First-principles data

The Pt<sub>Si</sub>–Sn<sub>Si</sub> center in diamond cubic silicon (charge +1, spin 1/2, about Cs symmetry, nucleus: Si with 4 Si at 2.34 to 2.36 Å, 6.14 Å from the atom with the most spin, mean of 2 alike) was studied in r2SCAN on HSE06 geometries (remark: the isotropic part lacks core polarization), where its ²⁹Si isotropic hyperfine coupling constant equals -24.1 MHz and its anisotropic part b of the silicon-29 hyperfine interaction (where A∥ = a + 2b) equals -5.08 MHz.
The Al<sub>Si</sub>–F<sub>C</sub> center in 4H-silicon carbide (4H polytype, charge +1, spin 1/2, on the hexagonal site of Si and the quasi-cubic site of C, about Cs symmetry, nucleus: Si with 4 C at 1.87 to 1.91 Å, 2.89 Å from the atom with the most spin, mean of 2 alike) was studied in r2SCAN on HSE06 geometries (remark: this charge is never the stable one; the isotropic part lacks core polarization), where its ²⁹Si isotropic hyperfine coupling constant equals -27.6 MHz and its anisotropic part b of the silicon-29 hyperfine interaction (where A∥ = a + 2b) equals -1.29 MHz.